DFT results

Crystal & Symmetry & Case & Functional & Remark & Result & measured \\
\hline
Hf3IrAu2Al3 & P-62m & (10-10) surface, 17.3 Å film & HISS & - & N(E) within ~0.2 eV of E$_F$ 0.338 states/eV per atom & - \\
Rh7Pt2 & P-31m & (10-10) surface, 8.1 Å film & DFT (r2SCAN) & - & N(E) within ~0.2 eV of E$_F$ 1.730 states/eV per atom & - \\
CaGePt (10$\bar{1}$0) surface & P$\bar{6}$2m, #189 & d$_{slab}$ = 18.2 Å & DFT-PBEsol & - & work function Φ 2.91 eV & - \\
ordered Zr$_{0.5}$Ti$_{0.5}$I$_2$ & - & tantalum on the zirconium site (Ta$_\text{Zr}$) in a sheet, 1-in-6 replacement & HISS & doubtful & E$_{vac}$ − E$_{CBM}$ 3.40 eV & - \\
Ir$_2$VW & Imma, #74 & - & BEEF-vdW & doubtful: the cell and its end members may not have kept one structure & formation energy referenced to the Cmmm phases of VIr and WIr 18.44 meV per atom & - \\
monoclinic MnCO3 & P2/c, no. 13 & - & hybrid DFT (HSE06) & not the ground state & maximum atom-resolved spin moment 4.477 Bohr magnetons & MnCO3 (calcite, R-3c): ordered moment 5 μB (for Mn) \\
CdZnS2 & Pmn21 & (100) surface, 3.9 Å film & vdW-DF-C09 & - & VBM depth below vacuum 6.28 eV & - \\
AlCu$_3$Ti$_2$ & P6$_3$/mmc, #194 & neutral aluminum vacancy defect (Vac$_\text{Al}$), pure-element reservoirs, 36-atom supercell & PET-OMat-S (machine-learned potential) & - & E$_f$ 2.34 eV & - \\
AgAlLaY & P4mm, #99 & indium on the aluminum site (In$_\text{Al}$), 1-in-8 replacement & DFT-PBEsol & - & energy of substitution -0.23 eV & - \\
Ga$_2$HfTi$_2$ & P4/mbm, #127 & - & DFT-PBEsol & - & N(E) within ~0.2 eV of E$_F$ 0.975 states/eV per atom & - \\
Hf$_4$Ni$_3$P$_8$ & P$\bar{4}$m2, #115 & - & hybrid DFT (HSE06) & - & second-order elastic constant C$_{33}$ 238.7 GPa; second-order elastic constant C$_{44}$ 94.08 GPa; Poisson's ratio (Voigt–Reuss–Hill average) 0.285 & - \\
CuMg$_3$Y$_2$ & R$\bar{3}$m, #166 & lutetium on the yttrium site (Lu$_\text{Y}$), 1-in-8 replacement & r2SCAN+SOC & - & energy of substitution 0.13 eV & - \\